Computed values

crystal	space group	case	method	remark	ΔEf [eV]
KHfO3	No. 12	neutral oxygen monovacancy (VO) (3-fold site), pure-element reservoirs, 40-atom supercell	MACE-MPA-0 (machine-learned potential)	-	5.30
CsLiCu2Br4	No. 23	neutral cesium self-interstitial (Cs_i), pure-element reservoirs, 32-atom supercell	GGA-PBEsol	-	-0.01
Mg5Zn3O8	Pm	neutral O vacancy (site 2 of 8), 32-atom cell, from the pure elements	GGA-PBEsol	-	5.30
L21 MnCu2Al	-	neutral copper monovacancy (VCu), pure-element reservoirs, 32-atom supercell	GGA-PBEsol	-	0.98
CoNi3Cu4	P4mm	neutral Ni-on-Co antisite, 32-atom cell, from the pure elements	MACE-MPA-0 (machine-learned potential)	-	-0.17
TlCuTiTe3	No. 2	neutral thallium antisite on the tellurium site (TlTe) (next to 3 Ti), pure-element reservoirs, 36-atom supercell	HSE	doubtful: it includes the strain energy of another functional's geometry	2.09
Pd5Au2Cu	I4/mmm	neutral Pd-on-Au antisite, 32-atom cell, from the pure elements	r2SCAN+SOC	doubtful: it includes the strain energy of another functional's geometry	0.32
Hf2NbAl	No. 123	neutral niobium antisite on the hafnium site (NbHf), pure-element reservoirs, 32-atom supercell	HSE	doubtful: it includes the strain energy of another functional's geometry	-0.36
SnSi5CGe5	No. 25	neutral silicon monovacancy (VSi) (site 1 of 5), pure-element reservoirs, 48-atom supercell	GGA-PBEsol	-	1.96
Mg2Cd3HgTe6	P3m1	neutral Cd vacancy (site 1 of 3), 36-atom cell, from the pure elements	GGA-PBEsol	-	2.48
In2Ga2PSb3	No. 166	neutral indium self-interstitial (In_i), pure-element reservoirs, 32-atom supercell	vdW-DF2	doubtful: it includes the strain energy of another functional's geometry	2.76
paraelectric SbSI	Pnma	neutral I vacancy, 24-atom cell, from the pure elements	r2SCAN+D3(BJ)	-	2.34
ScAgTe2	No. 160	neutral silver monovacancy (VAg), pure-element reservoirs, 28-atom supercell	GGA-PBEsol	-	0.18
Rb2CdZn2S4	No. 12	neutral zinc monovacancy (VZn), pure-element reservoirs, 36-atom supercell	r²SCAN	-	3.60
TiNiC	No. 189	neutral carbon monovacancy (VC) (next to 3 Ni and 6 Ti), pure-element reservoirs, 27-atom supercell	MACE-MPA-0 (machine-learned potential)	-	1.19
MgLaNO	Pmc21	neutral O vacancy, 32-atom cell, from the pure elements	LAK	doubtful: it includes the strain energy of another functional's geometry	6.50
Nb2MoSe6	P-1	neutral Nb-on-Mo antisite, 36-atom cell, from the pure elements	PET-OMat-S (machine-learned potential)	doubtful: it includes the strain energy of another functional's geometry	-0.66
Mo6PtGa	Pm-3	neutral Mo vacancy, 32-atom cell, from the pure elements	optB88-vdW	doubtful: it includes the strain energy of another functional's geometry	2.36
Ca2PbI6	No. 162	neutral oxygen interstitial defect (O_i), pure-element reservoirs, 27-atom supercell	MACE-MPA-0+D3(BJ) (machine-learned potential)	-	-0.88
MgSn5	No. 189	neutral tin monovacancy (VSn) (next to 2 Mg and 10 Sn), magnesium-rich, 36 atoms/cell	LDA	doubtful: it includes the strain energy of another functional's geometry	0.57
Ca3Pd2Ag	P4/mmm	neutral Ag vacancy, 24-atom cell, from the pure elements	mBEEF	doubtful: it includes the strain energy of another functional's geometry	0.72
Hf5TaC2	No. 156	neutral hydrogen interstitial defect (H_i), pure-element reservoirs, 32-atom supercell	r²SCAN	-	-0.81
La5Ru2Zn	No. 69	neutral ruthenium monovacancy (VRu), pure-element reservoirs, 32-atom supercell	MACE-MPA-0 (machine-learned potential)	-	1.10
Ta4Cr3	P6/mmm	neutral Cr vacancy, 28-atom cell, Cr-rich	r²SCAN	-	3.51
CaRuPb2O6	No. 14	neutral lead monovacancy (VPb), pure-element reservoirs, 40-atom supercell	SevenNet-l3i5 (machine-learned potential)	-	2.90
GaTaO4	Pnc2	neutral Ta-on-Ga antisite, 24-atom cell, from the pure elements	HSE	-	-0.40
LaNiGa	No. 194	neutral gallium monovacancy (VGa), pure-element reservoirs, 24-atom supercell	WC	doubtful: it includes the strain energy of another functional's geometry	2.17
AgCuSbS4	No. 74	neutral silver monovacancy (VAg), pure-element reservoirs, 28-atom supercell	GGA-PBEsol	-	0.81
LiCa4B3N6	No. 229	neutral boron monovacancy (VB), pure-element reservoirs, 28-atom supercell	GGA-PBEsol	-	4.55
Zr2PtGa3	No. 194	neutral zirconium monovacancy (VZr), pure-element reservoirs, 36-atom supercell	optB88-vdW	doubtful: it includes the strain energy of another functional's geometry	1.84
Sc9Al3N2	P-3m1	neutral Sc vacancy (13-fold site), 28-atom cell, from the pure elements	PET-OMat-S (machine-learned potential)	-	2.16
Sc3Sb2Te	No. 194	neutral tellurium self-interstitial (Te_i), pure-element reservoirs, 48-atom supercell	r²SCAN	-	4.07